Relaxed structures from a DFT study of one Ca atom on free-standing monolayer 1T-HfS2 with two S vacancies, one in each face and as close as they can be

They can include metastable forms and reference structures, such as a clean host or a free molecule. Learned potentials proposed many of the starting structures, and made any amorphous part.

A slab (CaHf16S30), relaxed in r2SCAN+rVV10:
47
Lattice="14.5334 0 0 -7.2667 12.5863 0 0 0 17" pbc="T T F"
S 0.802 2.626 6.437
S 4.694 2.714 6.435
S -4.595 11.973 6.437
S -0.974 5.758 6.615
S 2.734 5.763 6.569
S -2.771 8.87 6.616
S 0.89 8.909 6.625
S -0.912 12.079 6.568
S 8.229 2.648 6.685
S 11.798 2.61 6.659
S 6.404 5.808 6.685
S 9.975 5.762 6.675
S 8.156 8.917 6.659
S 4.545 8.973 6.72
S 2.774 12.042 6.72
Hf 2.792 1.616 7.481
Hf 6.401 1.604 8.032
Hf -0.919 1.684 8.003
Hf 4.586 4.746 8.033
Hf 0.888 4.761 7.967
Hf -6.272 10.954 8.003
Hf -2.702 10.98 7.966
Hf 9.987 1.568 8.149
Hf 11.775 4.752 8.123
Hf 2.689 7.812 8.055
Hf 10 7.826 8.123
Hf -0.927 7.859 8.058
Hf 6.348 7.87 8.149
Hf 0.84 11.014 8.056
Hf 8.193 4.734 8.197
Hf 4.332 10.896 8.303
S 4.365 0.581 9.334
S 2.683 3.495 9.335
S 8.136 0.531 9.544
S 11.961 0.514 9.471
S -0.787 3.579 9.532
S 6.316 3.65 9.543
S 0.892 6.768 9.485
S 4.524 6.786 9.544
S -0.963 9.98 9.485
S -4.564 10.12 9.532
S 6.422 10.106 9.471
S 10.019 3.665 9.602
S -2.701 6.835 9.575
S 8.18 6.849 9.601
S 2.619 9.907 9.643
Ca 1.997 1.156 10.565

A slab (CaHf16S30), relaxed in r2SCAN+rVV10:
47
Lattice="14.5334 0 0 -7.2667 12.5863 0 0 0 17" pbc="T T F"
S -4.556 12.044 6.403
S 0.824 2.591 6.512
S 4.653 2.681 6.525
S -0.872 12.1 6.536
S 9.973 5.749 6.623
S -0.952 5.752 6.609
S 2.746 5.76 6.575
S -2.75 8.882 6.553
S 0.907 8.916 6.621
S 8.153 8.871 6.577
S 11.805 2.603 6.666
S 8.228 2.651 6.663
S 6.37 5.789 6.679
S 4.546 8.986 6.693
S 2.782 12.058 6.709
Hf 2.781 1.62 7.676
Hf -6.269 10.96 7.837
Hf -2.692 11.007 7.904
Hf 6.398 1.609 8.043
Hf -0.945 1.726 8.042
Hf 0.915 4.756 8.001
Hf 2.688 7.812 8.045
Hf 9.982 7.842 8.047
Hf -0.936 7.873 8.013
Hf 0.834 11.02 8.035
Hf 9.965 1.585 8.145
Hf 4.566 4.735 8.097
Hf 11.76 4.784 8.094
Hf 6.36 7.869 8.109
Hf 8.18 4.742 8.163
Hf 4.328 10.897 8.283
S 4.447 0.549 9.408
S 2.669 3.52 9.385
S 6.455 10.139 9.398
S 8.145 0.51 9.528
S 11.944 0.514 9.482
S -0.85 3.628 9.529
S 0.881 6.795 9.482
S 4.525 6.815 9.528
S -2.719 6.854 9.514
S -0.977 9.985 9.455
S -4.587 10.095 9.474
S 6.326 3.654 9.558
S 10.006 3.683 9.581
S 8.182 6.878 9.569
S 2.617 9.911 9.627
Ca -5.101 12.505 10.597

A slab (CaHf16S30), relaxed in r2SCAN+rVV10:
47
Lattice="14.5334 0 0 -7.2667 12.5863 0 0 0 17" pbc="T T F"
S 0.891 2.583 6.47
S 11.722 2.607 6.533
S 4.603 2.66 6.544
S -0.947 5.748 6.537
S -2.764 8.896 6.537
S 8.117 8.851 6.533
S -4.586 12.07 6.47
S 8.159 2.632 6.641
S 9.952 5.748 6.598
S 2.761 5.771 6.565
S 6.357 5.753 6.641
S 0.915 8.922 6.575
S 4.567 8.974 6.637
S -0.89 12.096 6.565
S 2.787 12.059 6.637
Hf 2.824 1.633 7.81
Hf -0.961 1.712 7.81
Hf -6.268 10.901 7.809
Hf 11.766 4.746 8.021
Hf 0.91 4.758 7.952
Hf 2.705 7.843 8.009
Hf 9.991 7.821 8.021
Hf -0.928 7.857 7.967
Hf -2.693 10.999 7.952
Hf 0.876 11.01 8.008
Hf 6.381 1.573 8.087
Hf 9.939 1.59 8.074
Hf 4.551 4.743 8.087
Hf 8.17 4.719 8.132
Hf 6.345 7.816 8.073
Hf 4.398 10.933 8.177
S 4.421 0.519 9.402
S -0.857 3.563 9.403
S 2.658 3.574 9.403
S 0.882 6.791 9.436
S -0.947 9.958 9.436
S -4.612 10.066 9.402
S 8.159 0.498 9.518
S 11.917 0.56 9.469
S 6.337 3.661 9.539
S 10.026 3.669 9.533
S -2.716 6.826 9.465
S 4.509 6.821 9.518
S 8.188 6.852 9.532
S 6.442 10.045 9.469
S 2.678 9.94 9.553
Ca 7.001 12.436 10.53

A slab (CaHf16S30), relaxed in r2SCAN+rVV10:
47
Lattice="14.5334 0 0 -7.2667 12.5863 0 0 0 17" pbc="T T F"
S 8.197 2.659 6.24
S -2.76 8.986 6.223
S 11.889 2.565 6.315
S -0.817 5.78 6.337
S 6.327 5.798 6.302
S 9.998 5.801 6.266
S 0.93 8.976 6.287
S 4.586 9.022 6.297
S 8.117 9.034 6.312
S -0.919 12.119 6.294
S 2.784 12.098 6.325
S 4.484 2.629 6.387
S 2.661 5.803 6.389
S -4.641 12.217 6.359
Hf 6.455 1.629 7.718
Hf 9.952 1.617 7.747
Hf -2.717 4.756 7.703
Hf 8.199 4.753 7.732
Hf -4.561 7.908 7.721
Hf 6.36 7.864 7.74
Hf -0.959 7.982 7.672
Hf 2.776 8.003 7.733
Hf -2.713 11.009 7.72
Hf 0.924 11.071 7.715
Hf 4.557 4.771 7.782
Hf 4.536 11.04 7.801
Hf 8.125 11.08 7.764
Hf 13.341 1.395 7.906
Hf 2.976 1.493 7.98
Hf 0.907 5.074 7.994
S -0.851 3.607 9.079
S -2.723 6.865 9.131
S 8.167 0.554 9.202
S 2.647 3.68 9.162
S 6.379 3.714 9.194
S 10.019 3.728 9.172
S 4.532 6.87 9.204
S 8.193 6.858 9.177
S -4.587 10.024 9.172
S -0.922 10.012 9.161
S 2.718 10.036 9.237
S 4.645 0.49 9.321
S 0.917 0.625 9.26
S 0.884 7.037 9.309
S 6.356 9.906 9.31
S 11.654 0.546 9.455
Ca 6.386 12.045 10.777

A slab (CaHf16S30, net moment 2 μB), relaxed in r2SCAN+rVV10:
47
Lattice="14.5334 0 0 -7.2667 12.5863 0 0 0 17" pbc="T T F"
S 10.012 5.803 6.233
S -0.915 12.147 6.209
S 4.473 2.691 6.329
S 8.191 2.679 6.268
S 2.687 5.763 6.332
S 6.349 5.807 6.297
S -2.721 8.981 6.268
S 0.925 8.965 6.274
S 2.818 12.11 6.345
S 12.002 2.626 6.406
S -0.835 5.748 6.361
S 4.55 9.033 6.368
S 8.161 9.052 6.363
S -4.651 12.187 6.372
Hf 6.361 1.638 7.743
Hf 9.947 1.672 7.71
Hf -2.756 4.853 7.75
Hf 6.361 7.827 7.717
Hf -4.498 7.851 7.696
Hf -0.893 7.93 7.692
Hf 2.694 7.87 7.737
Hf -2.633 11.091 7.701
Hf 0.836 11.086 7.686
Hf 2.771 1.687 7.836
Hf 4.543 4.778 7.806
Hf 8.191 4.773 7.756
Hf 0.968 4.846 7.918
Hf -6.054 10.908 7.941
Hf 4.253 10.911 7.932
Hf -0.837 2.031 8.058
S 0.889 0.537 9.233
S 4.54 0.58 9.214
S 8.182 0.591 9.166
S 11.88 0.578 9.201
S 6.387 3.716 9.202
S 9.996 3.721 9.19
S -2.711 6.909 9.183
S 4.557 6.896 9.216
S 8.189 6.873 9.183
S -0.903 10.028 9.159
S 6.362 10.055 9.176
S 2.783 3.751 9.295
S 0.887 6.927 9.255
S -4.402 9.95 9.31
S 2.592 9.974 9.32
S -0.964 3.901 9.465
Ca 6.35 12.08 10.791

A slab (CaHf16S30), relaxed in r2SCAN+rVV10:
47
Lattice="14.5334 0 0 -7.2667 12.5863 0 0 0 17" pbc="T T F"
S 8.249 8.631 6.341
S -4.361 12.091 6.381
S 4.767 2.696 6.5
S 6.371 5.633 6.523
S 10.027 5.639 6.62
S -2.636 8.807 6.609
S 0.984 2.533 6.66
S 8.171 2.563 6.715
S 11.631 2.579 6.683
S -0.893 5.672 6.686
S 2.759 5.775 6.679
S 0.954 8.901 6.745
S -0.788 12.059 6.659
S 4.589 9.1 6.91
S 2.738 12.06 6.86
Hf -5.869 10.632 7.532
Hf 3.03 1.678 7.708
Hf 6.415 7.614 7.818
Hf -4.389 7.621 8.025
Hf -2.556 10.937 8.012
Ca 13.571 1.404 8.08
Hf 8.231 4.628 8.117
Hf 0.947 4.653 8.058
Hf 4.585 4.705 8.143
Hf -0.856 7.751 8.106
Hf 6.483 1.537 8.185
Hf 11.829 4.555 8.17
Hf 2.708 7.813 8.154
Hf 9.994 1.651 8.306
Hf 0.833 10.984 8.251
Hf 4.194 11.045 8.455
S 6.707 11.347 8.64
S -4.555 9.898 9.349
S 4.422 0.481 9.396
S 2.811 3.499 9.436
S 8.13 6.914 9.433
S 4.688 6.816 9.486
S 6.35 3.648 9.581
S -2.703 6.746 9.583
S 0.954 6.718 9.586
S -0.966 9.847 9.596
S 8.087 0.494 9.722
S -0.759 3.659 9.712
S 9.829 3.813 9.748
S 2.622 9.836 9.8
S 11.592 0.49 9.988
Hf 11.753 2.782 10.659

A slab (CaHf16S30), relaxed in r2SCAN+rVV10:
47
Lattice="14.5334 0 0 -7.2667 12.5863 0 0 0 17" pbc="T T F"
S 1.278 2.826 6.544
Hf -0.976 3.677 6.451
S 11.477 2.531 6.818
S 4.774 2.672 7.016
S 2.943 5.946 7.026
S -0.948 5.976 7.009
S 9.934 5.794 7.214
S 8.182 2.546 7.256
S 6.482 5.789 7.274
S 0.962 8.918 7.256
S -0.967 11.947 7.344
S -2.806 8.984 7.383
S 2.889 11.865 7.404
S 8.155 8.858 7.481
S 4.68 8.998 7.51
S -5.598 12.329 7.84
Ca 13.635 0.827 7.85
Hf 2.899 1.879 8.251
Hf 1.099 4.874 8.309
Hf 11.711 4.71 8.582
Hf 4.62 4.776 8.606
Hf 6.406 1.54 8.704
Hf 10.022 1.487 8.693
Hf 8.181 4.617 8.742
Hf -0.855 7.79 8.656
Hf 2.755 7.824 8.704
Hf 0.921 10.96 8.711
Hf 10.047 7.695 8.85
Hf 6.324 7.676 8.928
S -0.77 3.341 9.002
Hf -2.59 10.874 8.953
Hf 8.139 10.499 9.175
Hf 4.402 10.837 9.224
S 4.342 0.603 9.915
S 2.668 3.638 9.887
S 11.973 0.547 10.009
S 0.941 6.716 10.03
S 8.189 0.503 10.144
S 6.335 3.621 10.128
S 10.087 3.596 10.119
S -2.633 6.696 10.142
S 4.462 6.681 10.248
S 8.232 6.658 10.273
S -0.855 9.878 10.266
S -4.446 9.83 10.404
S 2.547 9.826 10.361
S 6.271 9.771 10.549

A slab (CaHf16S30, net moment 2 μB), relaxed in r2SCAN+rVV10:
47
Lattice="14.5334 0 0 -7.2667 12.5863 0 0 0 17" pbc="T T F"
S 8.181 2.676 6.242
S 9.992 5.792 6.247
S -2.747 8.973 6.214
S 0.924 8.968 6.241
S -0.919 12.136 6.219
S 11.957 2.595 6.327
S 4.467 2.655 6.323
S -0.841 5.744 6.315
S 2.668 5.772 6.339
S 6.332 5.793 6.282
S 4.569 9.017 6.3
S 8.132 9.033 6.303
S 2.819 12.117 6.282
S -4.652 12.187 6.313
Hf -0.931 7.947 7.642
Hf 6.385 1.623 7.705
Hf 9.943 1.646 7.705
Hf 8.179 4.749 7.731
Hf -2.755 4.787 7.712
Hf 6.359 7.833 7.714
Hf -4.545 7.876 7.682
Hf 2.733 7.92 7.695
Hf -2.689 11.054 7.67
Hf 0.876 11.083 7.652
Hf 4.534 4.755 7.772
Hf -6.227 10.984 7.821
Hf 4.404 10.982 7.811
Hf 2.852 1.571 7.868
Hf 0.912 4.935 7.918
Hf -0.993 1.723 7.971
S 8.172 0.559 9.15
S -2.724 6.882 9.127
S -0.905 10.012 9.12
S 4.575 0.523 9.229
S 2.695 3.7 9.211
S 6.363 3.699 9.179
S 9.999 3.708 9.175
S 4.531 6.876 9.181
S 8.184 6.861 9.166
S 0.882 6.957 9.238
S -4.501 9.979 9.201
S 2.67 10.008 9.21
S 6.351 9.981 9.237
S 0.919 0.549 9.274
S 11.769 0.564 9.306
S -0.929 3.749 9.286
Ca 6.358 12.058 10.786

A slab (CaHf16S30), relaxed in r2SCAN+rVV10:
47
Lattice="14.5334 0 0 -7.2667 12.5863 0 0 0 17" pbc="T T F"
S -4.339 12.043 6.452
S 4.745 2.709 6.638
S 8.236 8.768 6.596
S 6.401 5.681 6.733
S -2.621 8.788 6.727
S -0.758 12.064 6.751
S 10.045 5.631 6.858
S -0.897 5.651 6.88
S 2.731 5.749 6.855
S 0.957 8.913 6.872
S 0.802 2.494 6.988
S 8.241 2.545 6.97
S 4.568 9.129 7.086
S 2.774 12.096 7.113
Hf 2.942 1.609 7.775
Hf -5.902 10.789 7.827
S 12.018 2.338 7.997
Hf 6.405 7.681 8.047
Hf -2.55 10.95 8.072
Hf -4.427 7.735 8.15
Hf 6.374 1.528 8.295
Hf 8.209 4.637 8.343
Hf 0.963 4.653 8.306
Hf 4.576 4.684 8.288
Hf -0.829 7.811 8.258
Hf 2.724 7.81 8.296
Hf -2.673 4.8 8.416
Hf 0.813 10.975 8.395
Hf 9.756 1.487 8.691
Hf 4.183 11.017 8.749
Ca -0.272 1.193 9.145
S 6.648 11.015 9.161
S 4.395 0.448 9.489
S -4.488 9.954 9.52
S 2.808 3.433 9.595
S 8.15 6.923 9.617
S 6.323 3.628 9.743
S 0.965 6.775 9.743
S 4.664 6.812 9.656
S -0.995 9.869 9.727
S -2.724 6.881 9.786
S 7.906 0.426 9.974
S 9.827 3.811 9.991
S 2.559 9.789 9.984
S -0.668 3.913 10.181
S 11.439 0.307 10.457
Hf 11.832 2.685 10.548

A slab (CaHf16S30), relaxed in r2SCAN+rVV10:
47
Lattice="14.5334 0 0 -7.2667 12.5863 0 0 0 17" pbc="T T F"
Ca 14.02 0.669 6.649
S 4.75 2.711 6.661
S 1.061 2.78 6.66
S -0.865 5.802 6.746
S 0.963 8.946 6.743
S 2.866 5.822 6.795
S -2.778 8.948 6.827
S -0.932 12.056 6.81
S 10.02 5.742 6.941
S 8.271 2.613 6.968
S 6.506 5.776 6.966
S 8.158 8.865 6.979
S 2.937 11.993 7.026
S 4.708 9.011 7.079
S -5.001 12.131 7.076
S 12.022 2.398 7.464
Hf 2.958 1.814 7.939
Hf 0.979 4.781 8.18
Hf -0.872 7.897 8.163
Hf 2.74 7.856 8.213
Hf 0.866 10.99 8.246
Hf 6.447 1.54 8.285
Hf 4.672 4.76 8.307
Hf -2.749 11.017 8.28
Hf -2.561 4.884 8.351
Hf -4.431 7.761 8.36
Hf 9.842 1.37 8.507
Hf 8.318 4.648 8.465
Hf 6.392 7.726 8.52
Hf 8.16 10.636 8.551
Hf 4.461 10.894 8.756
S 4.431 0.582 9.577
S 2.766 3.613 9.594
S 0.949 6.874 9.63
S -0.946 9.964 9.656
S 6.382 3.621 9.77
S 4.505 6.745 9.829
S -2.599 6.896 9.83
S 2.552 9.837 9.819
S -4.447 9.931 9.828
S 8.004 0.399 9.891
Hf 12.245 2.36 9.92
S 10.154 3.628 9.889
S -0.625 4.057 9.946
S 8.291 6.763 9.885
S 6.377 9.877 10.031
S 11.386 0.168 10.351

A slab (CaHf16S30), relaxed in r2SCAN+rVV10:
47
Lattice="14.5334 0 0 -7.2667 12.5863 0 0 0 17" pbc="T T F"
Ca 11.82 0.5 6.214
S 1.05 2.791 7.511
S 11.819 2.638 7.7
S 4.61 2.726 7.706
S 8.069 2.74 7.661
S 4.566 8.794 7.7
S -0.9 5.813 7.757
S 2.783 5.815 7.794
S 6.38 5.792 7.822
S 10 5.804 7.803
S -2.73 8.927 7.795
S 0.921 8.943 7.799
S 8.175 8.882 7.754
S -4.571 12.083 7.765
S -0.898 12.088 7.774
S 2.78 12.095 7.805
S 6.324 12.107 7.861
Hf -0.617 1.851 8.861
Hf 2.889 1.677 9.05
Hf 9.728 1.777 9.033
Hf 4.563 10.691 9.092
Hf 8.234 10.866 9.145
Hf -2.695 4.802 9.244
Hf 0.961 4.849 9.211
Hf -0.903 7.877 9.225
Hf -2.726 11.045 9.194
Hf 6.325 1.608 9.254
Hf 4.574 4.768 9.3
Hf 8.174 4.813 9.299
Hf 2.686 7.836 9.278
Hf 6.412 7.801 9.315
Hf -4.501 7.851 9.272
Hf 0.826 10.996 9.265
S 4.472 0.578 10.644
S 8.249 0.585 10.61
S -0.844 3.538 10.581
S 2.701 3.62 10.625
S 10.061 3.607 10.631
S 2.773 10.043 10.636
S 6.374 3.69 10.712
S -2.693 6.829 10.72
S 0.902 6.832 10.743
S 4.546 6.846 10.74
S -4.559 10.026 10.671
S -0.928 10.005 10.697
S 6.373 10.088 10.665
S 8.212 6.847 10.786
